Simulation summary

Compound & Case & Theory & Mean length of its W-W bonds to the surface (before the kick) [Å] & Mean length of its H-W bonds to the surface (before the kick) [Å] & W-H bond length within the group (before the kick) [Å] & Total Bader charge of the group (before the kick) [e] & Bader charge of the kicked W (before the kick) [e] & Mean Bader charge of the W bonded to it (before the kick) [e] \\
\hline
initially bare W(110), then modified (added H: 1.2 per nm²) & recoil ejection of WH from the surface, kick along the outward normal to the group WH as a whole with ligands that it shared with its neighbours, which has 10 W-W and 2 H-W bonds to the surface and whose W lies 1.10 Å below the highest atom, 0.85 nm² cell at 0 K & r2SCAN & 2.89 & 1.99 & 2.04 & -0.38 & 0.06 & 0.02 \\